{"compound": "the Σ5 (430)/(100)[001] asymmetric tilt grain boundary in bcc Ta", "method": "LAK + Landauer transport", "remark": "the same calculation in r2SCAN missed its lab check", "ASR (area-specific resistance) [fΩ m²]": 0.872, "mean probability of electron backscattering into the (430) grain for incidence from that grain [%]": 58.6, "mean probability of electron backscattering into the (100) grain for incidence from that grain [%]": 59.7, "Landauer conductance per unit area [×10¹⁵ S/m²]": 0.6782}
{"compound": "the asymmetric 78.6° tilt grain boundary about [110], (0 0 1)/(-7 7 2) in fcc Cu", "method": "PBEsol", "remark": "not checked against measurements; a lower structure may exist; may depend on the cell's size", "grain-boundary energy γ_GB [J m-2]": 0.71}
{"compound": "gas-phase reaction SnCl3(NMe2) → SnHCl3 + MeN=CH2", "method": "PBE0-D3(BJ)", "size of the imaginary frequency along the reaction coordinate at the transition state [cm-1]": 944, "transition-state C-H bond length (bond being broken) [Å]": 1.744, "transition-state Sn-N bond length (bond being broken) [Å]": 2.149, "r‡(Sn···H), forming [Å]": 1.920}
{"compound": "the reaction cyclo[CH(SiCl3)CHCHCHCH]* → cyclo[CH(SiCl2)CHCHCHCH]* + Cl* on Si-terminated hexagonal MoSi2(10-11)", "method": "rev-vdW-DF2", "remark": "this method missed its lab check; the barrier may be too low, as DFT didn't follow the whole path", "activation barrier relative to the adsorbed reactant [eV]": 1.45, "E_TS relative to the gas-phase reactant [eV]": 0.07}